Computed values

[r²SCAN] Sc2NiGe3 (space group Cm): elastic constant (C11) = 172 GPa, elastic constant (C12) = 87.8 GPa, elastic constant (C13) = 49.3 GPa, elastic constant (C22) = 176 GPa, elastic constant (C23) = 78.3 GPa, elastic constant (C33) = 171 GPa
[r²SCAN+rVV10] Cu4ZrTe4 (space group I-42m): volume = 24.4 Å³/atom
[r²SCAN] trigonal Rb3Li2AuF9 (space group P-3m1, no. 164): energy above hull = 30 meV/atom, cohesive energy = 3.56 eV/atom, density = 4.66 g/cm³, formation energy with spin-orbit coupling = -2.452 eV/atom
[r²SCAN] α-potassium tetrahydroaluminate: hole mass (along a) = 1.9 m_e, hole mass (along c) = 2.0 m_e, hole mass (along b) = 2.5 m_e